First-principles data

At the r2SCAN+rVV10 level, triclinic BiAuSc2O6 (space group P1) shows a magnetic moment of 0.0 μB/atom.
At the DFT (r2SCAN) level, tetragonal Ir2Si3 (space group P-4c2) shows a density ρ of 10.82 g/cm^3, a ΔE vs. competing phases of 325 meV per atom, an energy of cohesion of 6.01 eV/atom and a Fermi-level density of states of 0.45 per eV per atom.